According to r2SCAN ΔSCF, an In atom (with a share of the trapped electrons; neighbours O at 2.13, 2.16, 2.16 and 2.20 Å; nearest metal In at 2.84 Å; 1.89 Å from the defect) at an O vacancy holding one H (charge -1; as H on metal; the missing O was bonded to 3 In; nearest metals In at 1.6 Å, In at 1.9 Å, In at 2.1 Å, Zn at 3.0 Å and Zn at 3.3 Å) in reduced-density amorphous InGaZnO4 (ρ = 4.75 g cm⁻³) (remark: not checked against measurements; a learned potential made the glass; it may ionize in a larger cell; metals trap two of the electrons, and in HSE06 such forms are almost never as stable as charge +1; without the cell's charged background, about 0.2 eV higher per unit of positive charge) has a core-level In 3d binding-energy shift (relative to its element's mean in the defect-free film) of -0.85 eV.